Calculations on KNaCl₂ in R3̄m with r2SCAN yield a G-modulus of 13 GPa and a Young's modulus (Y) of 32 GPa.
With r2SCAN, we obtain for Zr₇Te in Fm3̄m a G-modulus of 38 GPa and a Young's modulus (Y) of 100 GPa.
Calculations on MoZn₃ in Pm3̄m with r2SCAN yield a G-modulus of 89 GPa and a Young's modulus (Y) of 223 GPa.
Calculations on BiInS₂ in R3̄m with r2SCAN+rVV10 yield a G-modulus of 23 GPa and a Young's modulus (Y) of 58 GPa.